compound & symmetry & method & result \\
\hline
rhombohedral Y2Fe3Al intermetallic & R-3m & DFT (r2SCAN) & net magnetization 0.00 μB per atom \\
cubic Ga4BiSb3 (gallium bismuth antimonide) & P-43m & DFT (PBEsol) & crystallographic density D_x 6.05 g/cm3; energy relative to the most stable decomposition products 18 meV per atom; total density of states (TDOS) at E_F 0.01 per eV per atom \\